Calculations on trigonal Co₂F₆Ra (P3̄1m, trigonal) with r2SCAN+U yield a Curie temp. of 2.6 K, a mean-field critical temperature of 7.6 K, a Curie–Weiss temperature of 7.6 K and a spin-wave bandwidth of 2.7 meV.
Calculations on tetragonal Mn₄Nb₅V (P4/mmm, tetragonal) with r²SCAN yield a principal component of the electric field gradient at the vanadium site of 2.22 ×10²¹ V/m², an EFG asymmetry (V) of 0.00, an absolute value of eQV_zz/h at the vanadium nucleus of 2.79 MHz and a maximum vanadium nuclear quadrupole resonance (NQR) frequency of 0.598 MHz.
Calculations on monoclinic C₁₃H₁₁N (P2₁, monoclinic) with HSE yield a calculated bandgap energy of 3.87 eV.
Calculations on Sc13Co2 (P-1) with r²SCAN yield a D(E_F) of 0.93 per eV per atom.
With r²SCAN, we obtain for cubic PtTa₃ (Pm3̄n, cubic) an average Bader charge of Ta of 0.72 e and an average Bader charge of Pt of -2.17 e.
Calculations on monoclinic Ag₂Al₃La₂ (C2/m, monoclinic) with r²SCAN yield an E_f of -0.39 eV atom⁻¹.
With r²SCAN, we obtain for Ca3Tl5 (Cmcm) an absorptive part ε_2 of the interband dielectric function averaged from 800 to 2500 nm of 67.
With r²SCAN, we obtain for hexagonal InNb₆Te₈ (P6̄, hexagonal) an optical dielectric constant (real part, 633 nm) of 13 and an ε_2 at 633 nm of 18.
Calculations on Y2RhIr4Ge3 (P-4m2) with r²SCAN yield an average Bader charge of Y of 1.85 e, an average Bader charge of Rh of -0.25 e, an average Bader charge of Ir of -1.09 e and an average Bader charge of Ge of 0.30 e.
Calculations on tetragonal Hf₂Pd₂Sn (P4/mbm, tetragonal) with r²SCAN yield a free-carrier plasma frequency of 3.83 eV, an rms band velocity at the Fermi level of 5.03 ×10⁵ m/s, a resistivity–mean free path product (ρλ) of 18.1 ×10⁻¹⁶ Ω m², a plasma frequency along the direction where it is lowest of 2.68 eV, a largest principal value of ω_p of 5.44 eV and a resistivity–mean free path product along the best axis of 9.52 ×10⁻¹⁶ Ω m².
With r2SCAN+rVV10, we obtain for Y4PtTe3 (Cmmm) a partial DOS of Y 4d states at E_F per eV and Y atom of 0.81, a partial DOS of Pt 5d states at E_F per eV and Pt atom of 0.088, a partial DOS of Te 5s states at E_F per eV and Te atom of 0.004 and a partial DOS of Te 5p states at E_F per eV and Te atom of 0.089.
Calculations on tetragonal BeTe₂Zn (P4̄m2, tetragonal) with r2SCAN+rVV10 yield a K_0 of 56 GPa.
With r2SCAN+rVV10 shifted to the HSE06 gap, we obtain for rhombohedral Cl₁₈Nb₆Zr (R3̄, rhombohedral) an ordinary-ray index of refraction at a wavelength of 589 nm of 2.04 and a refractive index along the c axis at 589 nm of 2.07.
Calculations on monoclinic BiKSe₃Zn (P2₁/m, monoclinic) with r2SCAN+rVV10 yield a ΔE_hull of 39 meV/atom, a cohesive energy per atom of 3.07 eV atom⁻¹, a density ρ of 5.20 g/cm³ and a heat of formation with spin-orbit effects included of -0.806 eV atom⁻¹.
Calculations on monoclinic AgF₄Sc (P2₁/c, monoclinic) with r²SCAN yield an average Bader volume per Ag atom of 20.4 Å³, an average Bader volume per Sc atom of 8.1 Å³ and an average Bader volume per F atom of 14.3 Å³.
With r2SCAN+U, we obtain for Mn2FeReO6 (P21/c) an effective mass of electrons of 2.50 m_e.
With r²SCAN, we obtain for tetragonal Ag₂In₂La (I4/mmm, tetragonal) a bandwidth of hyperbolic dispersion of 0.00 eV and an absorptive part ε_2 of the interband dielectric function averaged from 800 to 2500 nm of 24.
Calculations on orthorhombic Au₅La₂Si₃ (Ibam, orthorhombic) with r²SCAN yield a resistivity–mean free path product along the worst axis of 22.2 ×10⁻¹⁶ Ω m².
With r2SCAN+rVV10 shifted to the HSE06 gap, we obtain for tetragonal AgBeCl₄ (I4̄, tetragonal) an ordinary-ray index of refraction at a wavelength of 589 nm of 2.71 and a refractive index along the c axis at 589 nm of 1.98.
With r²SCAN, we obtain for Y4CoIn3 (P4/mmm) a perceptual lightness L* of 77, a redness (a*) of 1, a b* coordinate in CIELAB colour space of -5 and a CIELAB chroma of 5.
With r²SCAN, we obtain for orthorhombic CaLi₂Si (Pmmn, orthorhombic) a C_abs/V of a small sphere in water (400–700 nm) of 14 μm²/μm³ and a C_abs/V of a small sphere in water (700–1350 nm) of 1.6 μm²/μm³.
Calculations on Cu3Zn3(AsO4)4 (P21/c) with r²SCAN yield a hole effective mass along b of 9.0 m_e and a hole effective mass along the a axis of 18 m_e.
Calculations on tetragonal CeLi₂O₄V (I4̄m2, tetragonal) with HSE yield a calculated bandgap energy of 2.07 eV.
Calculations on cubic CaLaMgZn (F4̄3m, cubic) with r²SCAN yield an unscreened Drude plasma energy of 3.90 eV, an energy of the lowest plasmon mode of 10.79 eV, a −Re(ε)/Im(ε) at a wavelength of 633 nm of 0.23, a solar-weighted absorptance of an optically thick sample of 40 %, a daylight transmission at 10 nm thickness of 27 % and an absorptive part ε_2 of the interband dielectric function averaged from 800 to 2500 nm of 26.